Computed values

1. I4/mcm copper dialuminide (110)/C2/m SrBi<sub>2</sub>O<sub>4</sub>(100): r2SCAN+rVV10 (remark: this method failed a lab check: work of separation) W<sub>sep</sub> 0.69 J m-2
2. Fm-3m lead(111)/Pbca palladium diselenide (001): r2SCAN+rVV10 shortest interfacial contact distance 3.05 Å, interface dipole -0.81 eV